| crystal | space group | system | theory | remark | result |
|---|---|---|---|---|---|
| Ba6O5F | C2/m | (010) surface, 11.6 Å film | HISS | - | calculated band gap 0.00 eV |
| MgHf2Ga9 | P4/mmm | neutral Hf vacancy, 24-atom cell, from the pure elements | HSE06 | doubtful: it includes the strain energy of another functional's geometry | formation enthalpy 1.19 eV |
| TaW₅Mo₂ | I4/mmm, no. 139 | neutral tungsten antisite on the molybdenum site, supercell size: 32 atoms | r2SCAN | - | mean radial shift ⟨Δr⟩ of the defect's first neighbours (negative if inward) 0.002 Å; largest host-atom relaxation distance 0.002 Å |
| La₆CN₂(100) slab | P1̄, no. 2 | 10.7 Å thick film | HSE06 | - | WF 2.37 eV |